two-atom system of uncharged Hf and Hg in free space, spin-polarized (unrestricted), lowest state found by scalar-relativistic PBE0 (remark: unlike r2SCAN's) -> net number of unpaired electrons at 2 Å 2